Calculated properties

formula & space group & system & lab value & method & remark & result \\
\hline
GaAl3Ge2SbAs3 & R3m & - & - & r2SCAN & - & ΔH$_{f}$ -0.33 eV per atom \\
ScOF & P4/mmm & - & - & r²SCAN+rVV10 & - & crystal density 3.64 g/cc; E$_{hull}$ (compound itself excluded from the hull) 181 meV atom⁻¹; cohesive energy 6.60 eV per atom \\
rhombohedral B3 Hf1 Mg1 & R-3m, no. 166 & - & - & r2SCAN & - & crystal density 7.08 g/cc; E$_{hull}$ (compound itself excluded from the hull) 20 meV atom⁻¹; cohesive energy 6.01 eV per atom; total density of states (TDOS) at E$_{F}$ 0.12 per eV per atom \\
GeTa2O6 & P-1 & - & - & r2SCAN & - & average surface energy of the equilibrium crystal shape 0.62 J m-2; fraction of the Wulff shape covered by the predominant {hkl} family 52 %; Wulff shape flatness 2.12; particle elongation (Gibbs–Wulff construction) 1.04; equilibrium morphology sphericity 0.80; formation energy of a 5 nm nanoparticle -2.611 eV per atom \\
monoclinic La2 O7 Si2 & C2/m, no. 12 & - & - & r2SCAN & - & high-frequency dielectric constant ε$_{∞}$ (r2SCAN) 3.18 \\
TaBO4 & I41/amd & - & - & HSE06 & - & calculated E$_{g}$ (direct) 5.29 eV; calculated band-gap energy (incl. SOC) 5.25 eV \\
CsDyCdS3 & Cmcm & - & - & r²SCAN+rVV10 & 4f moments left out & total magnetic moment per atom 0.00 μB/atom \\
CaCu2O2 & I41/amd & - & - & r²SCAN, without spin-orbit coupling, over all directions & - & CBM effective mass 0.27 m0 \\
monoclinic Ge1 Te3 Y1 & P2$_{1}$/c, no. 14 & - & - & r2SCAN & - & volume 31.8 Å^3/atom \\
monoclinic Ca7 Co4 N12 Na5 & Pm, no. 6 & - & - & HSE06 & - & calculated electronic band gap 1.31 eV \\
CaTiO3 & R-3c & - & CaTiO3 (orthorhombic, Pnma): density = 4.1 g/cm³ & r²SCAN+U & - & crystal density 4.02 g/cc; E$_{hull}$ (compound itself excluded from the hull) 15 meV atom⁻¹ \\
cubic As1 Li1 Mg1 & F-43m, no. 216 & - & - & G0W0 from r²SCAN (with r²SCAN's spin-orbit coupling added) & - & calculated minimum direct band gap (G0W0+SOC) 3.00 eV; calculated G₀W₀+SOC gap difference E$_{g}$(direct) − E$_{g}$(fundamental) 0.55 eV \\
cubic H3 La1 & Pm-3m, no. 221 & - & - & HSE06 & - & total magnetic moment per atom 0.00 μB/atom \\
rhombohedral Ag1 Al31 O48 & R3, no. 146 & - & - & r2SCAN & - & shear modulus G 157 GPa; Young's modulus 390 GPa \\
SrHf(BO3)2 & P-31c & (10-12) surface & - & band alignment in G0W0 (on r²SCAN's bands) & - & G0W0 ionization potential of the most stable surface 9.05 eV; E$_{vac}$ − E$_{CBM}$ (G0W0, most stable face) 0.83 eV \\
monoclinic Cu6 O8 Pt1 & C2/m, no. 12 & - & - & r2SCAN & - & volume 11.2 Å^3/atom \\